First-principles data

4H-silicon carbide (P63mc), oxygen–hydrogen defect pair (O_{C}–H_{i}), 4H polytype, charge -1, C1 symmetry, local vibrational mode: the 2nd highest of 4, a bend or wag of H across its bonds to Si and Si by r²SCAN -> fraction of the mode's kinetic energy localized on the defect's H atom 0.93, fraction of the mode's kinetic energy localized on the defect's O atom 0.04, inclination to the c axis of the motion of the hydrogen atom in the defect 19 deg
diamond cubic Si (Fd-3m), interstitial C next to interstitial C, charge -1, C2h symmetry, local vibrational mode: the 4th highest of 5 by r²SCAN -> modal KE fraction on the defect C with the larger d_min(C–Si) 0.70, fractional contribution to the mode kinetic energy from a Si neighbour 1.81 Å away from the C of the defect 0.20, fractional contribution to the mode kinetic energy from a Si neighbour 1.79 Å away from the C of the defect 0.09, angle of the motion from a ⟨100⟩ direction (for the defect's C with the longer distance to its nearest Si) 21 degrees